Q: What does RPBE ΔSCF on r2SCAN+rVV10 geometries give for a surface Ru atom (bonded to 9 Ru, and to C of the adsorbate; level with the adsorbate-free surface's top heavy atom; one of 6 alike) beside reacted InMe3 (split into CH3In (on Ru) and 2 × CH3 (on Ru)) on bare Ru(0001) surface (coverage 0.99 per nm²) (remark: its lab check passed, but had no case like this; other products may be lower)?
A: The Ru 3d5/2 core-level binding energy relative to E_F (calibrated against one experimental peak) is 279.78 eV and the Ru 3d5/2 binding energy shift relative to the substrate peak is -0.22 eV.

Q: What does r2SCAN ΔSCF on r2SCAN+rVV10 geometries give for a Ru atom (in C7H9Ru; bonded to 5 C, and to 2 N of the surface) of the adsorbed product of the step N-H* + Ru(EtCp)2 → N-Ru(EtCp)* + EtCpH on (0001) surface of β-Si3N4 with NH2 and NH coverages of 6.0 and 6.0 nm⁻² (coverage 0.67 per nm²) (remark: its lab check passed, but had no case like this; its calibration, in a metal, may not carry over; the product may have lower forms; less sure for a transition metal in a compound)?
A: The Ru 3d5/2 XPS peak position on a binding-energy scale zeroed at the adsorbate-free surface's vacuum level and calibrated with one measured line is 284.23 eV.

Q: What does PBEsol ΔSCF on r2SCAN+rVV10 geometries give for a surface Ru atom (bonded to 6 Al and 4 Ru, and to S and O of the adsorbate; 0.1 Å above the adsorbate-free surface's top heavy atom) beside reacted SOCl2 (split into OS (on Al and Ru) and 2 × Cl (on Al and Ru)) on bare RuAl(110) surface (coverage 1.00 per nm²) (remark: its lab check passed, but had no case like this; its calibration, in a metal, may not carry over; other products may be lower)?
A: The Ru 3d5/2 core-level binding energy relative to E_F (calibrated against one experimental peak) is 279.04 eV.